Computed values

We ran r2SCAN meta-GGA on layered hexagonal AlN co-doped with 16.7 cat% Mg and 8.33 cat% Ta, held flat (wz (0001) in-plane lattice, ε∥ = 0%, 1 SQS, Al₃₆Mg₈Ta₄N₄₈) (remark: the same calculation in HSE06 missed its lab check) and found that its calculated E_gap (counting any defect levels) is 0.79 eV. We ran HSE06 on r2SCAN+rVV10 geometries on MgO:Be (rock salt, 1 Be_Mg in 16 f.u.) ((111)-oriented film, in-plane lattice constants fixed to those of VN, space group Cm (No. 8)) (remark: not checked against measurements) and found that its calculated E_gap is 6.74 eV. When (Y, Ti)-codoped Pbcn HfO₂ with 6.25% Y and 3.12% Ti on the cation sublattice and 1.56% compensating vacancies on the O sublattice (zero stress, one Hf₂₉Y₂TiO₆₃ special quasirandom structure (SQS)) is calculated with r2SCAN+rVV10 (remark: not checked against measurements), the calculated E_gap (counting any defect levels) is 3.76 eV. We ran DD-PBE0 on r2SCAN+rVV10 geometries on Sr-site-substituted SrTiO₃ in the perovskite structure (3 Ba per 4 f.u.) (lowest arrangement found, (110) film clamped to the lattice of SrRuO3, space group Pmm2) (remark: not checked against measurements; for one orientation of the dopants) and found that its calculated E_gap is 3.47 eV. We ran HSE06 hybrid DFT on Sr-substituted polar orthorhombic HfO₂ with Sr on 6.25% of cation sites and 3.12% of the O sites vacant to compensate it (zero stress, one Hf₃₀Sr₂O₆₂ special quasirandom structure (SQS)) (remark: not checked against measurements) and found that its calculated E_gap (counting any defect levels) is 5.22 eV. We ran HSE06 on r2SCAN+rVV10 geometries on polar o-phase (Pca21) HfO₂ containing uncompensated O vacancies at a site concentration of 1.56% ((111) film at +2% biaxial strain, Hf32O63 cell, lowest unconstrained path found for polarization reversal in 32 formula units) (remark: the saddle is unconfirmed) and found that its calculated E_gap (at the transition state) is 2.68 eV. We ran HSE06 on r2SCAN+rVV10 geometries on layered hexagonal AlN co-doped with 4.17 cat% Sr and 4.17 cat% Sn, held flat (zero stress, one Al₄₄Sr₂Sn₂N₄₈ special quasirandom structure (SQS)) (remark: this method missed its lab check) and found that its calculated E_gap (counting any defect levels) is 3.64 eV. When tetragonal (P42/nmc) ZrO2 with Mg on 6.25% of the cation sites and compensating vacancies on 3.12% of the O sites (stress-free, one quasi-random Zr30Mg2O62 cell) is calculated with HSE06 on r2SCAN+rVV10 geometries (remark: not checked against measurements), the calculated E_gap (counting any defect levels) is 5.65 eV. We ran HSE06 on r2SCAN+rVV10 geometries on Zn-Ti co-doped wurtzite AlN with 8.33% Zn and 8.33% Ti on the cation sites (zero stress, one Al₄₀Zn₄Ti₄N₄₈ special quasirandom structure (SQS)) (remark: this method missed its lab check) and found that its calculated E_gap (counting any defect levels) is 2.98 eV. When aluminum- and fluorine-doped TiO₂ anatase (2 Al in place of titanium and 2 F in place of oxygen in 8 formula units) (most stable of the configurations tested, unstressed, P2221 space group) is calculated with DFT (PBEsol) (remark: not checked against measurements), the calculated E_gap is 2.12 eV. When a parallel bilayer of boron phosphide on WS2 in AbA Bc stacking (sites labeled bottom to top, uppercase for anions and lowercase for cations, strained to the same lattice parameter) is calculated with HSE06 on r2SCAN+rVV10 geometries (remark: not checked against measurements), the calculated E_gap is 1.26 eV. When a 7-layer stack of WSe2 in AbA BcB CaC AbA BcB CaC AbA stacking (sites lettered from the bottom, anions in capitals) is calculated with rev-vdW-DF2 (remark: not checked against measurements), the calculated E_gap is 0.91 eV. When wurtzite ZnO:Ti with 4.17% cation-site substitution and 4.17% of cation sites vacant for charge compensation (zero stress, one Zn₄₄Ti₂O₄₈ special quasirandom structure (SQS)) is calculated with HSE06 hybrid DFT (remark: this method missed its lab check), the calculated E_gap (counting any defect levels) is 2.45 eV. When TiO₂ (brookite, 8 f.u.) with Mg-for-Ti substitution (×1) and O vacancy (×1) (most stable of the configurations tested, unstressed, P1 space group) is calculated with HSE06 on r2SCAN+rVV10 geometries (remark: not checked against measurements; the brookite cell's phonons weren't tested), the calculated E_gap is 4.21 eV. When Dy-substituted polar orthorhombic Hf₀.₅Zr₀.₅O₂ with Dy on 12.5% of cation sites and 3.12% of the O sites vacant to compensate it (fully relaxed, one Hf₁₄Zr₁₄Dy₄O₆₂ SQS, lowest unconstrained polarization switching pathway found for 32 f.u.) is calculated with HSE06 on r2SCAN+rVV10 geometries (remark: 4f levels left out), the calculated E_gap (at the transition state) is 4.97 eV. When oxygen-deficient antipolar Pbca Hf₀.₅Zr₀.₅O₂ with cation fractions of 12.5% Gd and 6.25% Si compensated by vacancies at 3.12% of the oxygen positions (zero stress, one Hf₁₃Zr₁₃Gd₄Si₂O₆₂ special quasirandom structure (SQS)) is calculated with HSE06 on r2SCAN+rVV10 geometries (remark: not checked against measurements; 4f levels left out), the calculated E_gap (counting any defect levels) is 5.33 eV. We ran G0W0@PBEsol on r2SCAN+rVV10 geometries on rutile TiO2 ((100) film strained 25% of the way to the lattice of IrO2, space group P42/mnm) (remark: not checked against measurements; its symmetry isn't settled) and found that its calculated E_gap is 3.57 eV. When Be-substituted polar orthorhombic ZrO₂ with Be on 3.12% of cation sites and 1.56% of the O sites vacant to compensate it (fully relaxed, one Zr₃₁BeO₆₃ SQS, lowest unconstrained polarization switching pathway found for 32 f.u.) is calculated with HSE06 on r2SCAN+rVV10 geometries, the calculated E_gap (at the transition state) is 5.58 eV. We ran HSE06 on r2SCAN+rVV10 geometries on the tetragonal (P42/nmc) phase of Hf₀.₅Zr₀.₅O₂ with cation-site Gd on 3.12% of cation sites and anion-site F on 1.56% of anion sites (zero stress, one Zr₁₆Hf₁₅GdO₆₃F special quasirandom structure (SQS)) (remark: not checked against measurements; 4f levels left out) and found that its calculated E_gap (counting any defect levels) is 5.91 eV. We ran HSE06 hybrid DFT on polar orthorhombic (space group No. 29, Pca2_1) ZrO₂ containing Mo on 12.5% of cation sites and compensating cation-site vacancies on 6.25% of cation sites (zero stress, one Zr₂₆Mo₄O₆₄ special quasirandom structure (SQS)) (remark: not checked against measurements; the polar phase is strongly distorted) and found that its calculated E_gap (counting any defect levels) is 3.71 eV. We ran HSE06 on r2SCAN+rVV10 geometries on tetragonal (P42/nmc) ZrO2 with Ti on 37.5% of the cation sites (stress-free, one quasi-random Zr20Ti12O64 cell) (remark: not checked against measurements; the tetragonal cell is distorted, and is tetragonal only on average) and found that its calculated E_gap (counting any defect levels) is 4.55 eV. When Y-doped wurtzite AlN with Y on 33.3% of cation sites (zero stress, one Al₃₂Y₁₆N₄₈ special quasirandom structure (SQS)) is calculated with DFT-LDA (remark: the same calculation in HSE06 missed its lab check), the calculated E_gap (counting any defect levels) is 2.68 eV. We ran DFT-LDA on zb-Al₀.₆₇Sc₀.₃₃N:Gd with Gd on 2.08% of cation sites (zero stress, one Al₃₁Sc₁₆GdN₄₈ special quasirandom structure (SQS)) (remark: the same calculation in HSE06 missed its lab check; 4f levels left out) and found that its calculated E_gap (counting any defect levels) is 2.61 eV. When the polar Pca2₁ phase of ZrO₂ with 6.25 cat.% Ge (biaxially strained (0%) (001) film, single Zr₃₀Ge₂O₆₄ SQS, coherent polarization reversal, O-crossing path through Pbcm (cation planes traversed)) is calculated with HSE06 on r2SCAN+rVV10 geometries, the calculated E_gap (at the transition state) is 5.08 eV. When Hf₀.₅Zr₀.₅O₂ in the tetragonal P42/nmc structure with Fe replacing 6.25% of the cations, charge-balanced by vacancies on 1.56% of the O sites (zero stress, one Hf₁₅Zr₁₅Fe₂O₆₃ special quasirandom structure (SQS)) is calculated with DFT (PBEsol) (remark: not checked against measurements), the calculated E_gap (counting any defect levels) is 1.20 eV. When rs-AlN with 4.17 cation% Ca and 4.17 cation% Si (zero stress, one Al₄₄Ca₂Si₂N₄₈ special quasirandom structure (SQS)) is calculated with HSE06 on r2SCAN+rVV10 geometries (remark: this method missed its lab check), the calculated E_gap (counting any defect levels) is 5.13 eV. When antipolar orthorhombic (Pbca) Hf₀.₅Zr₀.₅O₂ doped with 6.25 cat.% Si (coherent with the (111) plane of the polar phase at -1% biaxial strain, in its own most stable orientation, one SQS supercell (Hf₁₅Zr₁₅Si₂O₆₄)) is calculated with HSE06 on r2SCAN+rVV10 geometries (remark: not checked against measurements), the calculated E_gap (counting any defect levels) is 5.29 eV. We ran r2SCAN+rVV10 on vacancy-compensated Tm-doped Hf₀.₅Zr₀.₅O₂ (monoclinic, P21/c) with 18.8% Tm on cation sites and 4.69% vacancies on O sites (zero stress, one Hf₁₃Zr₁₃Tm₆O₆₁ special quasirandom structure (SQS)) (remark: not checked against measurements; 4f levels left out) and found that its calculated E_gap (counting any defect levels) is 4.05 eV. When layered perovskite Sr₄Ti₃O₁₀ (Ruddlesden-Popper type) with Hf occupying 1 of the Ti sites in every 2 formula units (sp. gr. C2/m, zero applied stress) is calculated with HSE06 on r2SCAN+rVV10 geometries (remark: not checked against measurements), the calculated E_gap is 3.46 eV. When MgO:Be (rock salt, 1 Be_Mg in 16 f.u.) ((001) film coherently strained by -1% in plane, Cm space group) is calculated with DD-PBE0 on r2SCAN+rVV10 geometries (remark: not checked against measurements), the calculated E_gap is 8.08 eV. When perovskite SrTiO3 with 1 Bi for Sr and 1 Li for Sr in 8 formula units (lowest arrangement found, stress-free, space group Pmm2) is calculated with DFT-LDA (remark: not checked against measurements; its symmetry isn't settled), the calculated E_gap is 2.07 eV. We ran rev-vdW-DF2 on an AbA BaC-stacked antiparallel heterobilayer of MgCl₂ on H-MoTe₂ (sites labeled bottom to top, uppercase for anions and lowercase for cations, strained to the same lattice parameter) (remark: not checked against measurements) and found that its calculated E_gap is 1.07 eV.